Calculated properties

LaMnNi$_2$ [No. 166] by PET-OMat, harmonic, on a structure that the potential relaxed and DFT didn't => minimum optical mode frequency at Γ from a machine-learning force field (MLFF, imaginary modes negative) 81 cm-1, ML-potential frequency of the top Gamma-point phonon excluding the LO shift 260 cm-1, lowest phonon frequency at cell-doubling wavevectors from a machine-learning potential (negative if imaginary) 47 cm-1, largest imaginary phonon frequency from a machine-learning potential (given as negative, 0 if none) 0 cm-1, phonon ω$_{max}$ (MLIP) 278 cm-1, average phonon frequency from a machine-learning interatomic potential 148 cm-1
Li$_2$BeO$_2$ [No. 3] by r2SCAN => net magnetization 0.00 Bohr magnetons per atom
Zn$_3$O$_2$Te [No. 36] by r2SCAN+rVV10 => density 6.29 g/cc, signed distance to the hull of all other phases (positive above) 141 meV per atom, cohesive energy 3.36 eV per atom
Cr$_4$Pd [No. 87] by r2SCAN+rVV10 => site magnetic moment (max.) 2.89 μB, magnetic polarization J 0.00 T, magnitude of the spin polarization at the Fermi level 0.00 %, lowest energy among non-FM spin configurations, referenced to FM -437 meV per magnetic atom
TaWMn$_3$Ge [No. 186] by r2SCAN => ΔH$_f$ -0.10 eV per atom
Zr6MnRu3Ga2O2 [Imm2] by r2SCAN => K$_0$ 172 GPa
CuIn$_2$Si$_2$N$_5$ [No. 41] by r2SCAN => average volume per atom 12.3 Å³ per atom
Ti$_5$Co$_2$NiC$_5$ [No. 51] by PBEsol => ΔH$_f$ -0.63 eV per atom